At the DFT (LDA) level, Pb4SSeTe2 (R3m) shows an atomic volume of 31.8 Å³ per atom.

At the PET-OMat-S (machine-learned potential) level, LiBaAlBi2 (I-4m2) shows an atomic volume of 30.7 Å³ per atom.

At the SG4 level, cubic Sc4C3 (I-43d, cubic) shows an atomic volume of 13.0 Å³ per atom.

According to DFT (PBEsol), Cu2SiSe3 (Imm2) (at 0.5 GPa) has an atomic volume of 20.2 Å³ per atom.